compound	space group	system	theory	remark	result
In5 P6 Tl1	P31m	bands: hse06, direction: fastest, kelvin: 300, field: 100, length: 50, alpha: 1.11	ensemble Monte Carlo (on r2SCAN's valleys corrected by HSE06, with an input set by hand)	with an input chosen by hand	peak electron drift velocity 2.64 10⁷ cm/s; field required for 90% of maximum electron velocity 6.6 kV/cm; field strength at which the electron drift velocity v$_d$ peaks 8.9 kV/cm; electron velocity roll-off from the peak field E$_p$ to 2E_p 41 %; electron drift velocity at 100 kV/cm 0.68 10⁷ cm/s; mean electron energy ⟨E⟩ (F = 100 kV/cm) 0.783 eV
antiperovskite Ba3SnO	Pm-3m	-	r2SCAN+rVV10	-	width of the energy window where the principal components of Re ε differ in sign 0.00 eV; C* value in CIELAB colour space 8; L* 69; a* (+ red, − green) -2; color coordinate b* 8; integrated solar absorptance A$_{sol}$ of an optically flat surface 62 %
Co2 Cu1 Te4	Fd$\bar{3}$m	spin-orbit: if heavy	the bands' velocities (r2SCAN, with PBEsol's spin-orbit correction)	-	ħω_p (r²SCAN) 2.69 eV
Pa3 Rh1 Sn3 Tc2	P$\bar{6}$2m	-	DFT-r2SCAN	-	magnetization M 0.00 μB per atom
BeH2	I-42d	(112) surface	DFT-r2SCAN	-	γ$_{surf}$ 0.43 J/m^2
Ag3 P6 Si3 Sn2	I$\bar{4}$3m	-	DFT-HSE06	-	calculated E$_g$^dir 0.51 eV; calculated E$_g$ (with SOC) 0.46 eV
Cu3 O4 Sr1	Pm$\bar{3}$n	element: Sr	harmonic phonons in HSE06 (with PBEsol+U's Born charges)	-	HSE06 rms displacement of Sr along one axis at 0 K 0.0339 Å; HSE06 rms displacement of Sr along one axis at 298 K 0.06 Å
O1 V1	P6$_3$/mmc	temperature: 300	Boltzmann equation in r2SCAN+U	-	mean relative phonon linewidth at 300 K (BTE, r2SCAN+U) 0.70 %; relative contribution of phonon coherences to the lattice thermal conductivity at 300 K (BTE, r2SCAN+U) 0.00 %
O2 Si1	R$\bar{3}$c	compare: structure	LDA against the same structure relaxed again	-	E − E$_{ref}$ (LDA, ref: lower-energy structure in the trial report) 22 meV atom⁻¹
HfZrN2	P63/mmc	-	DFT-r2SCAN	-	formation energy per atom -1.97 eV/atom
Cu11 O24 Y6	P$\bar{1}$	-	r2SCAN+U	-	G 66 GPa; Young's modulus 174 GPa
half-Heusler HfCoBi	F-43m	-	DFT-r2SCAN	-	calculated E$_g$^dir 1.65 eV